{"formula": "TaCrGaC", "sg": "P63mc", "xc": "r2SCAN meta-GGA", "elastic constant C11 [GPa]": 315, "elastic constant C12 [GPa]": 96.0, "elastic constant C13 [GPa]": 110, "elastic constant C33 [GPa]": 270, "elastic constant C44 [GPa]": 117}
{"formula": "C18H20N4O8", "sg": "P-1", "xc": "r2SCAN+rVV10", "elastic constant C11 [GPa]": 28.4, "elastic constant C12 [GPa]": 7.6, "elastic constant C13 [GPa]": 13.5, "elastic constant C22 [GPa]": 19.6, "elastic constant C23 [GPa]": 8.8, "elastic constant C33 [GPa]": 27.4}
{"formula": "Ba3CoC4", "sg": "C2/m", "xc": "r2SCAN meta-GGA", "elastic constant C46 [GPa]": 9.6}
{"formula": "C20H28N4NiO14", "sg": "P-1", "xc": "r2SCAN+rVV10", "elastic constant C44 [GPa]": 13.5, "elastic constant C55 [GPa]": 11.3, "elastic constant C66 [GPa]": 19.4, "elastic constant C14 [GPa]": 0.7, "elastic constant C15 [GPa]": -0.4, "elastic constant C16 [GPa]": 7.9}
{"formula": "K3MnO3", "sg": "P21/c", "xc": "r2SCAN+U", "elastic constant C46 [GPa]": 1.3}
{"formula": "NiIn(BO3)2", "sg": "P-1", "xc": "r2SCAN+U", "elastic constant C11 [GPa]": 367, "elastic constant C12 [GPa]": 127, "elastic constant C13 [GPa]": 99.8, "elastic constant C22 [GPa]": 309, "elastic constant C23 [GPa]": 92.4, "elastic constant C33 [GPa]": 208}
{"formula": "Sr2Pb", "sg": "Pnma", "xc": "r2SCAN meta-GGA", "elastic constant C11 [GPa]": 32.6, "elastic constant C12 [GPa]": 16.8, "elastic constant C13 [GPa]": 14.0, "elastic constant C22 [GPa]": 48.7, "elastic constant C23 [GPa]": 21.7, "elastic constant C33 [GPa]": 48.4}
{"formula": "HfMoMn", "sg": "Imma", "xc": "r2SCAN meta-GGA", "elastic constant C44 [GPa]": 54.6, "elastic constant C55 [GPa]": 74.1, "elastic constant C66 [GPa]": 66.9}